When the Cu_Al + O_i defect complex in Al (Fm-3m, no. 225) (108-atom host supercell) is calculated with RPBE on rescaled r2SCAN geometries (remark: not checked against measurements; may not be converged with the k-mesh), the maximum binding energy among the configurations examined (attraction positive) is 0.012 eV.
We ran rev-vdW-DF2 on Al(C2H5)(CH3O) adsorbed on Al-terminated D023-ZrAl3(110) (remark: this method missed its lab check) and found that its formation energy ΔE_f with respect to solid aluminum and gaseous CH4, H2O and H2 is 0.07 eV.
When the reaction Cu(P(CH3)3)(acac)* → Cu(CH3C(O)CHC(CH2)O)(P(CH3)3)* + H* on Al-terminated θ-CuAl2(001) precovered with 16.4 H per nm² (1.83 nm² cell, acac: acetylacetonate) is calculated with harmonic transition-state theory on optB88-vdW//rev-vdW-DF2 (remark: the same calculation in rev-vdW-DF2 missed its lab check on clean surfaces' barriers; the surface itself rearranges; a bond is so stretched that an adsorbate may be little more than its pieces; the layer rearranges into a higher form than its reference, and a lower one may exist; an adsorbed state may be short-lived; it may split as it lands; may include a further rebuilding of the surface; a lower path, on which other bonds change too, may exist; may be too fast, as any rise to the separated fragments isn't counted), the log10 k_f(200 °C) in s⁻¹ is -7.8, the log10 k_f(300 °C) in s⁻¹ is -4.2 and the log10 k_f(400 °C) in s⁻¹ is -1.6.
We ran PBEsol ΔSCF on r2SCAN+rVV10 geometries on an N atom (in C8H21HfN2; bonded to 2 C and Hf; one of 2 alike) of the adsorbed product of the step O-Hf(NEt2)3* → O-HfH(NEt2)2* + EtN=CHMe (earlier: Hf(NEt2)4 binds at O-H and loses NEt2 as HNEt2) on α-cristobalite SiO2(101) with 4.9 single silanols per nm² (coverage 0.61 per nm²) (remark: not checked against measurements; the product may have lower forms) and found that its N 1s CLS referenced to N bonded to 2 C and Hf in free Hf(NEt2)4 molecule is 0.11 eV.
When a C atom (bonded to O and Mo; one of 6 alike) of intact adsorbed Mo(CO)6 on monoclinic HfO2 with a fluorinated (001) face carrying bridging fluorine at an areal density of 7.6 nm⁻² (areal coverage of 0.95 per square nanometer) is calculated with HSE06 ΔSCF on r2SCAN+rVV10 geometries (remark: not checked against measurements; one of several forms of this termination; the surface is metastable, as it has a lower form), the core-electron binding-energy shift of C 1s relative to C bonded to O and Mo in molybdenum hexacarbonyl vapour is 0.22 eV.
We ran r²SCAN on a defect pair of an aluminum vacancy defect and hydrogen in an interstitial position in theta-Al2O3 (charge 0, C1 symmetry, atom: the defect's H, with 1 O as neighbours) and found that its highest single-atom vibrational wavenumber with all other atoms frozen is 3603 1/cm, its Einstein-oscillator wavenumber ν̃_E for one atom vibrating along its second-stiffest axis in an otherwise rigid lattice is 906 1/cm and its single-atom vibrational frequency in the softest direction with all other atoms frozen is 508 1/cm.
We ran ωB97X-D3(BJ) on the transition state of the gas-phase abstraction NbF5 + GeH3 → NbF4 + GeH3F (doublet path) and found that its r_Nb–F (breaking bond) is 2.00 Å, its Nb-F Mayer bond order (breaking bond) is 0.62, its d(Ge–F) of the forming bond is 2.31 Å and its Mayer bond order between the bond-forming Ge and F atoms is 0.19.
We ran r2SCAN+rVV10 on r2SCAN geometries on the recoil ejection of Zn from the surface of rearranged form of fluorinated wurtzite ZnO(10-10), with F (Zn launched straight out along the surface normal, 4×Zn-F + 1×Zn-O bonds, 1.34 Å under the highest atom, A = 1.34 nm², T = 0 K) (remark: not checked against measurements) and found that its neutral Zn removal energy at frozen geometry is 9.13 eV.
When ruthenium interstitial in amorphous La2Hf2O7 (E_F halfway between the valence and conduction band edges) is calculated with r2SCAN+rVV10 on r2SCAN geometries (remark: not checked against measurements; a learned potential made the glass), the stable charge state q is 1 e.
When a C atom (in C3NiO3; bonded to O and Ni; one of 3 alike) of the adsorbed product of the step Ni(CO)4 → Ni(CO)3* + CO* on pristine copper (111) substrate (areal coverage of 1.14 per square nanometer) is calculated with r2SCAN on r2SCAN+rVV10 geometries (remark: the product may have lower forms), the C Bader charge (ground state) is 0.94 e, the Q_Bader of C (final state, incl. core-hole charge) is 0.31 e and the core-hole-induced increase in the adsorbate's Bader electron count (overestimates CT) is 0.89.
We ran r²SCAN on an O atom (bonded to 3 In; 3.83 Å from the defect) at interstitial H (charge -1; as H on metal; nearest metals Ga at 1.6 Å, In at 2.1 Å, In at 2.6 Å, In at 3.2 Å and In at 3.5 Å) in amorphous In-Ga oxide (In:Ga = 2:1) (remark: not checked against measurements; a learned potential made the glass; usually not the lowest form at this charge; without the cell's charged background, about 0.2 eV higher per unit of positive charge; with the core hole its sign may differ) and found that its initial-state ΔBE(O 1s) vs. the O mean in the defect-free film is 0.04 eV and its O 1s binding energy shift without final-state effects, relative to the same atom in the absence of the defect is -0.14 eV.
We ran r2SCAN with HSE06 band edges on rhenium substituting for aluminum in YAl3N4 (Cm, no. 8) (ordered alloy, Wyckoff position 2a, coordinated by 4 N at an average distance of 1.96 Å, chemical potentials referenced to the elemental phases) (remark: not checked against measurements) and found that its defect formation enthalpy with the Fermi energy at midgap is 4.41 eV and its equilibrium charge state for a mid-gap Fermi level is 2 e.
When a Zn atom (neighbours O at 1.93, 1.97, 2.06 and 2.09 Å; nearest metal Zn at 3.01 Å; 2.94 Å from the defect) at an O vacancy (charge +2; the missing O was bonded to 4 Zn; nearest metals Zn at 1.5 Å, Zn at 1.9 Å, Zn at 2.8 Å, Zn at 2.9 Å and Zn at 3.0 Å) in amorphous In-Zn oxide (In:Zn = 1:3) is calculated with r²SCAN (remark: such values missed their lab check; a learned potential made the glass; includes a lasting rearrangement of the glass), the ⁶⁷Zn NQCC (C_Q) is 22.0 MHz and the quadrupolar asymmetry parameter η_Q is 0.65.
When polar orthorhombic (Pca21) ZrO2 with La on 6.25% of the cation sites and Ta on 6.25% of the cation sites ((001) film at -2% biaxial strain, one quasi-random Zr28La2Ta2O64 cell, uniform polarization reversal with the polar and spacer layers swapping roles) is calculated with LDA (remark: the same calculation in r2SCAN+rVV10 missed its lab check; real films switch at far lower fields), the intrinsic coercive field from the maximum slope of the switching path, forward is 7.0 MV/cm and the intrinsic switching field from the maximum slope of the energy path, backward is 8.1 MV/cm.
When Hf(NH)Cl2* on Hf/N-terminated HfN(100) is calculated with RPBE//rev-vdW-DF2 (remark: the same calculation in rev-vdW-DF2 missed its lab check), the formation energy ΔE_f with respect to solid hafnium and gaseous HCl, NH3 and H2 is -4.55 eV.
We ran rev-vdW-DF2//r2SCAN+rVV10 on EtSH adsorbed on GaN(0001), with three F for every four top Ga atoms (non-dissociative adsorption, θ = 0.95 nm⁻²) (remark: not checked against measurements; the slab has an unscreened polarization field; a bond of the surface opens) and found that its electronic adsorption energy ΔE_ads, exothermic negative is -1.68 eV.